DFT results

With r2SCAN+U, we obtain for tetragonal FeMgO₄Sn in P4₁22 an incompressibility of 149 GPa.